crystal & space group & case & method & remark & result \\
\hline
reaction Ni(dmap)* → Ni* + dmap* on Ni/Si-terminated NiSi(111) & - & dmap: 1-dimethylamino-2-propoxide & rev-vdW-DF2 & - & stretched Ni-N bond length in the TS geometry (bond breaking) 2.90 Å; absolute value of the transition-state imaginary frequency, frozen slab 60 cm^-1; q$_{Bader}$(ads) at the TS -1.06 e; ZPE correction to the forward barrier -0.04 eV \\
reaction Al(Cp)* → Al* + (Cp)* on Al-terminated θ-CuAl2(001) precovered with 10.9 Al per nm² & - & lateral cell area: 1.46 nm² & harmonic transition-state theory on rev-vdW-DF2 & this method missed its lab check on clean surfaces' barriers; the surface itself rearranges & decadic logarithm of the forward rate coefficient in s⁻¹ at 200 °C 6.0; decadic logarithm of the forward rate coefficient in s⁻¹ at 300 °C 7.0; decadic logarithm of the forward rate coefficient in s⁻¹ at 400 °C 7.8 \\
solid ZrF$_4$ & C2/c & etch reaction ZrF4(s) + HCl(g) → ZrF3Cl(g) + HF(g) & ωB97M-V//r²SCAN+rVV10 & only r2SCAN+rVV10 has a lab check's verdict & overall reaction energy, normalized per atom removed 2.84 eV \\
Al$_3$Ti & I4/mmm & Mg$_\text{Al}$, Al site, Wyckoff position 4d, Al3Ti-type (D0_22) & r²SCAN & - & defect relaxation volume (256-site supercell) 5.7 Å3; distance from the point-defect atom to the closest aluminum atom 2.74 Å; Bader charge of the Mg defect atom 1.51 e \\
Hg substituting for Al at the Σ7 (321)[-111] symmetric tilt grain boundary in fcc Al & - & Hg at one atom per 0.30 nm² of GB, loading along the GB normal at 0 K, no Poisson relaxation, 52-site bicrystal cell, narrowest dimension 4.9 Å, GB separation 14 Å, strain from clean bicrystal length L$_0$, σ > 0 in tension & GGA-PBEsol & - & axial stress at an applied strain of 0% -0.9 GPa; axial stress at an applied strain of 3% 2.0 GPa; axial stress at an applied strain of 6% 4.2 GPa; axial stress at an applied strain of 9% 5.7 GPa; axial stress at an applied strain of 12% 6.9 GPa; axial stress at an applied strain of 15% 7.8 GPa \\
InGaZnO$_4$ & P2/m & N$_\text{i}$, ordered cation arrangement, most stable geometry at each charge q & HSE & not checked against measurements & (2+/0) transition level above the valence band 1.91 eV; pressure coefficient of the (+2/0) transition level relative to the valence band maximum -18 meV/GPa; pressure coefficient of E$_C$ − ε(+2/0) 41 meV/GPa \\
GeH$_2$(GeH$_3$)-GeH$_3$ + HOCl reaction in water (Ge–Ge bond oxidation, Ge cluster model) & - & 3 additional explicit water molecules, 1 M etchant, single-step oxidation & ωB97M-V/C-PCM//B3LYP-D4 & this method missed its lab check; B3LYP-D4 and ωB97M-V disagree, so the saddle may be misplaced; ωB97M-V's barriers for Ge and SiGe are far above those from measured etch rates & maximum Gibbs energy rise from the reactants or any minimum to a later transition state at 25 °C 155.2 kJ/mol; decadic logarithm of the Eyring–Polanyi rate per bond in s⁻¹ at 25 °C with etchant at 1 mol dm⁻³ -14.4 \\
gas-phase ion-pair formation e⁻ + TiMeCl → TiCl⁺ + CH3⁻ + e⁻ & - & - & ωB97M-V//ωB97X-D3(BJ) & not checked against measurements & thermochemical threshold at 0 K 9.61 eV \\
low-cristobalite SiO$_2$ (101) facet terminated by single silanols at 4.9/nm² & - & surface Si atom (bonded to 3 O, and to O of the adsorbate; 1.4 Å below the adsorbate-free surface's top heavy atom) beside adsorbed atomic O, surface coverage 0.61 nm⁻² & PBEsol ΔSCF on r²SCAN+rVV10 geometries & its lab check passed, but had no case like this; at best metastable, as a reacted form is lower; a bond of the surface opens & E$_B$(Si 2p3/2) (adsorbate-free surface E$_{vac}$ = 0, calibrated to one experimental line) 108.14 eV; binding energy offset of the silicon 2p3/2 photoemission peak from the substrate's own peak -0.26 eV \\
pair of neutral Sc and Lu atoms in vacuum & - & lowest-lying state found, measured from the free-atom dissociation limit & scalar-relativistic MP2 & not checked against measurements; far from CCSD(T), as second order isn't enough & interatomic potential energy U(r) at r = 1.4 Å 22.07 eV; interatomic potential energy U(r) at r = 1.5 Å 14.42 eV; interatomic potential energy U(r) at r = 1.6 Å 9.127 eV \\
bare W(110) & - & reaction SiPh(OMe)3 → SiPh(OMe)2* + OMe* (SiPh(OMe)3 = trimethoxy(phenyl)silane), 1.13 nm² cell, gas at 10 Pa & transition-state theory on rev-vdW-DF2//r²SCAN+rVV10 & this method missed its lab check on sticking probabilities; crowded by its periodic images & log10(k/s⁻¹) from the adsorbed state at 250 °C 8.1 \\
NiCl$_2$(10$\bar{1}$4) slab & - & reaction Ni* + 2 Cl* + HCOOH(g) → Ni vacancy + NiCl(HCOO)(g) + HCl(g) at a top Ni atom (originally bonded to 5 Cl), A = 1.44 nm² per surface cell & rev-vdW-DF2//r²SCAN+rVV10 & r2SCAN+rVV10 missed its lab check on which materials etch & overall reaction energy, normalized per atom removed 3.18 eV \\
hydroxylated w-ZnO(0001) with a bridging OH coverage of 5.6 nm⁻² & - & Zn atom (in HOZn; bonded to O, and to 2 O of the surface) of the adsorbed product of the step O-ZnEt* + H2O → O-Zn(OH)* + C2H6 (earlier: ZnEt2 binds at O-H and loses Et as C2H6), surface coverage 0.92 nm⁻² & r²SCAN ΔSCF on r²SCAN+rVV10 geometries & not checked against measurements; the slab has an unscreened polarization field; the product may have lower forms & core-level Zn 2p3/2 binding-energy shift (relative to Zn bonded to 2 C in gaseous ZnEt2) -3.37 eV; initial-state part of the Zn 2p3/2 shift (relative to Zn bonded to 2 C in gaseous ZnEt2) -2.44 eV; final-state (screening) part of the Zn 2p3/2 shift (relative to Zn bonded to 2 C in gaseous ZnEt2) -0.93 eV \\
Al$_3$Sc & Pm$\bar{3}$m & Zr replacing Sc at the coherent twin interface with (111) twin plane & r²SCAN & not checked against measurements; the reference site may not be converged & segregation energy at the site closest to the fault plane (negative = bound) 0.095 eV; ΔE$_{seg}$ (most favorable site near the fault, negative = segregation favored) 0.040 eV; change in fault energy per 1% of sites, estimated for a dilute random solid solution 1.0 mJ/m² \\
S-adsorbed Mo(100) (θ = 5.1 S/nm², initially adsorbate-free surface) & - & reaction H2S(g) → S(surface) + H2(g), A = 0.79 nm² per surface cell & rev-vdW-DF2//r²SCAN+rVV10 & r2SCAN+rVV10 missed its lab check; r2SCAN+rVV10's magnetism here may be an artefact & mean energy change of the reaction on going from zero to this coverage -3.53 eV \\
the reaction CHCO* → CHC* + O* on Rh(111) precovered with 6.0 O per nm² & - & 1.01 nm² cell & harmonic transition-state theory on rev-vdW-DF2 & this method missed its lab check on clean surfaces' barriers; the barrier may be too high, as the path starts above the reactants' lowest state; the layer rearranges into a higher form than its reference, and a lower one may exist & decadic logarithm of the forward rate coefficient in s⁻¹ at 200 °C -13.9; decadic logarithm of the forward rate coefficient in s⁻¹ at 300 °C -9.3; decadic logarithm of the forward rate coefficient in s⁻¹ at 400 °C -6.0; log10 of the reverse rate constant in s⁻¹ at 300 °C, per site at unit coverages 0.0 \\
gas-phase dissociative ionization e⁻ + SH(OMe) → SH + OCH3⁺ (rearranged) + 2 e⁻ & - & - & r²SCAN-D4//ωB97X-D3(BJ) & not checked against measurements & thermochemical threshold at 0 K 9.74 eV \\
atomistic model 2 of the all-amorphous SiO$_2$-on-InGaZnO$_4$ stack & - & In atom (bonded to 5 O at 2.06 to 2.25 Å; 2.7 Å from the defect's centre; 0.3 Å into the amorphous InGaZnO4 from the interface) at an O vacancy with added H (charge +3; 0.4 Å into the amorphous InGaZnO4 from the interface) in a stack & HSE06 ΔSCF & atoms' shifts narrowly missed their lab check; one small model of the interface; includes a wider rearrangement of the stack; atoms move off their sites; the passivant doesn't stay bonded at the defect & indium 3d binding energy minus its average over the interior of the amorphous InGaZnO$_4$ lacking the defect 1.61 eV \\
near-interface As dangling bond back-bonded to one Al, one Ga and one In in Al$_2$O$_3$/As-terminated In$_{0.5}$Ga$_{0.5}$As(001) & - & 1.0 Å into the In0.5Ga0.5As from interface 2, the lower As-terminated (001) face of In0.5Ga0.5As against Al2O3, total charge 0, reaction: As-H → bare As + H in a nearby bond & HISS & one path at one site in one model; the bonds that change differ from those named; an end point may not be fully relaxed; more than one step, with one saddle converged; the path dips below its end; the products have a lower arrangement; not checked against measurements & barrier height for the reverse reaction 0.79 eV \\
Si2N2O & Cmc21 & F on O's site next to N on O's site, charge 0, Cs symmetry, local vibrational mode: the highest of 2, an asymmetric Si-N-Si stretch & r²SCAN & - & fractional contribution of the defect's nitrogen atom to the kinetic energy of the mode 0.76; kinetic energy fraction of the mode localized on the larger contributor of the 2 Si neighbors at 1.61 Å from the defect N 0.09; kinetic energy fraction of the mode localized on the smaller contributor of the 2 Si neighbors at 1.61 Å from the defect N 0.09 \\
Al on the Ni sublattice at the Σ7 (321)[$\bar{1}$11] symmetric tilt GB of CsCl-ordered NiAl & - & occupying an Ni lattice site 3.5 Å away from the interface plane, one antisite in 0.92 nm² & r²SCAN & not checked against measurements & ΔE$_{seg}$ from a substitutional site in bulk NiAl (negative = attractive) -0.12 eV \\
non-crystalline In–Ga–Zn oxide with [In]:[Ga]:[Zn] = 1:3:2 & - & O atom (bonded to 3 Ga; 3.54 Å from the defect) at interstitial H (charge -1; as H on metal; nearest metals Ga at 1.6 Å, Zn at 1.8 Å, Ga at 3.0 Å, Ga at 3.3 Å and Zn at 3.4 Å) & r²SCAN & such values missed their lab check; a learned potential made the glass; usually not the lowest form at this charge & ¹⁷O QCC (C_Q) 5.08 MHz; quadrupole asymmetry parameter η 0.58 \\
pair of neutral Ga and Ir atoms in vacuum & - & lowest electronic state found, unrestricted calculation & scalar-relativistic r²SCAN & - & ⟨S²⟩ at 1.4 Å 0.16; ⟨S²⟩ at 1.5 Å 0.23; ⟨S²⟩ at 1.6 Å 2.02; ⟨S²⟩ at 1.8 Å 2.03; ⟨S²⟩ at 2 Å 2.03; ⟨S²⟩ at 2.2 Å 2.02 \\
O interstitial at the asymmetric 86° (8 $\bar{9}$ 1 5)/(4 $\bar{3}$ $\bar{1}$ $\bar{1}$5) grain boundary in hcp Ru & - & site ranked 1 of 143 by stability with a machine-learned interatomic potential (1 = most stable), 0.97 solute atoms/nm² & GGA-PBEsol & not checked against measurements & energy change on moving the solute from its most stable site in bulk Ru to this site (negative if bound) -2.10 eV \\